{"formula": "RuAl", "sg": "Pm-3m", "case": "(311) surface, 16.2 Å slab, relaxed in the 1×1 cell, cut between atomic planes 0.45 Å apart, with Ru outermost on one side and Al on the other, on the side cut with Ru outermost, for the Ru atom 0.62 Å below the outermost atom", "xc": "r²SCAN", "remark": "r2SCAN probably overstates the clean faces' magnetism", "atomic displacement along the outward surface normal from the bulk-truncated position [angstrom]": 0.02, "magnitude of the lateral shift from the unrelaxed bulk position [angstrom]": 0.23, "net Bader charge [e]": -0.99, "closest Ru–Ru separation [angstrom]": 2.431, "atomic magnetic moment [Bohr magnetons]": 0.00}
{"formula": "Co", "sg": "P63/mmc", "case": "step along [0001] on the (10-10) surface, unreconstructed, terrace ending in a close pair of planes, one layer high, from the vicinal (3-1-20) surface with terraces 6.1 Å wide, second lowest-energy edge termination in PBEsol, whose least coordinated atom is Co with 5 neighbours, for the Co atom with 11 neighbours within 2.92 Å", "xc": "GGA-PBEsol", "atomic shift from the bulk-truncated position perpendicular to the vicinal plane (positive toward the vacuum) [angstrom]": 0.07, "mean bond strain with respect to the bulk crystal [%]": 0.2, "centroid of the occupied d-projected DOS with respect to EF [eV]": -2.20, "atomic magnetic moment [Bohr magnetons]": 1.67}
{"formula": "Ta", "sg": "Im-3m", "case": "step kink (step edge ∥ [1-11]) on the (110) surface, unreconstructed, from the vicinal (17 14 -5) surface with kinks 12.3 Å apart and terraces 9.6 Å wide, mean over the Ta atoms with 10 neighbours within 3.41 Å", "xc": "GGA-PBEsol", "atomic shift from the bulk-truncated position perpendicular to the vicinal plane (positive toward the vacuum) [angstrom]": -0.09, "mean bond strain with respect to the bulk crystal [%]": -1.4, "centroid of the occupied d-projected DOS with respect to EF [eV]": -1.58}
{"formula": "TiSi2", "sg": "Cmcm", "case": "(110) face, C49 structure, axes a < c < b, 17.1 Å slab, relaxed in the 1×1 cell, cut between atomic planes 0.70 Å apart, with Ti outermost on both sides, for the Si atom 1.30 Å below the outermost atom", "xc": "r²SCAN", "remark": "r2SCAN probably overstates the clean faces' magnetism", "atomic displacement along the outward surface normal from the bulk-truncated position [angstrom]": 0.02, "magnitude of the lateral shift from the unrelaxed bulk position [angstrom]": 0.14, "net Bader charge [e]": -0.90, "closest Si–Si separation [angstrom]": 2.366}